## the transition state of the gas-phase oxidative addition Pt(CH3)2(CO)2 + CH3OH → PtH(CH3O)(CH3)2(CO)2, singlet path
ωB97X-D3(BJ) results
O-H distance (breaking bond): 1.51 Å
O-H Mayer bond order (breaking bond): 0.30
Pt-O distance (forming bond): 2.15 Å
Pt-O Mayer bond order (forming bond): 0.45
Pt-H distance (forming bond): 1.63 Å
Pt-H Mayer bond order (forming bond): 0.56

## transition state of the gas-phase oxidative addition NbHCp2 + H2O → NbH2Cp2(OH), on the singlet potential energy surface
ωB97X-D3(BJ) results
O-H distance (breaking bond): 1.35 Å
O-H Mayer bond order (breaking bond): 0.28
Nb-O distance (forming bond): 2.25 Å
Nb-O Mayer bond order (forming bond): 0.56
Nb-H distance (forming bond): 1.76 Å
Nb-H Mayer bond order (forming bond): 0.56